Simulation summary

MgBe2B2 (magnesium beryllium boride) in P-3m1 by r2SCAN+rVV10 → enthalpy of formation 0.49 eV/atom
K2LiCoH6 (potassium lithium cobalt hydride) in Fm-3m by r2SCAN+rVV10 → enthalpy of formation -0.31 eV/atom
ordered Ba0.5Sr0.5O in R-3m by DFT (r2SCAN) → magnetization M 0.00 μB/atom
BaPTe3 in P21/c by DFT (r2SCAN) → enthalpy of formation -0.86 eV/atom
K6NiC8 (potassium nickel carbide) in I4/mmm by hybrid DFT (HSE06) → theoretical Eg 3.27 eV
NbH (niobium hydride) in R-3m by a learned potential, harmonic, on a structure that the potential relaxed and DFT didn't → lowest Γ-point optical phonon frequency from a machine-learned potential (negative if imaginary) 138 cm^-1, MLIP highest zone-center phonon frequency without the non-analytical correction 1331 cm^-1, minimum phonon frequency over cell-doubling q-points with a machine-learned interatomic potential (negative values denote imaginary frequencies) 61 cm^-1, most negative phonon frequency (MLIP, 0 if no imaginary modes) 0 cm^-1, phonon ω_max (MLIP) 1352 cm^-1, ⟨ωph⟩ (ML potential) 719 cm^-1
SbAsTe3 in Pnma by perturbation theory (r2SCAN) → ε∞ (AMSET input) 26.2
La4Se4I in I4/m by DFT (r2SCAN) → magnetization M 0.00 μB/atom
KNaMg2H2F4 in Immm by hybrid DFT (HSE06) → theoretical Eg 6.90 eV
ordered W0.5Mo0.5Se2 in P-6m2, carriers: holes by a model fitted to full electron-phonon transport (PBEsol, on bands fitted to HSE06's, with spin-orbit coupling) → maximum p-type power factor (direction-averaged, from a model fitted to full matrix elements) 68 μW/(cm K²)
Pb4Lu2O7 in Iba2 by hybrid DFT (HSE06) → theoretical Eg 3.34 eV
Au3NbTe4 (gold niobium telluride) in P-43m by r2SCAN+rVV10 → mass density 8.29 g cm⁻³, energy above the convex hull of competing phases 1 meV atom⁻¹, E_coh 3.77 eV/atom